Calculated properties

- YRh5Sb2 [Immm]: r²SCAN spectral width of the hyperbolic regime 0.00 eV, mean ε2 over 800–2500 nm (interband only, no Drude term) 39
- MgAl₅ [P1]: r²SCAN spectral width of the hyperbolic regime 0.00 eV, mean ε2 over 800–2500 nm (interband only, no Drude term) 95
- Cu₃Zn₄Al [C2/m]: r²SCAN spectral width of the hyperbolic regime 0.00 eV, mean ε2 over 800–2500 nm (interband only, no Drude term) 16
- Sr2MgPd2 [Fdd2]: r²SCAN spectral width of the hyperbolic regime 0.00 eV, mean ε2 over 800–2500 nm (interband only, no Drude term) 38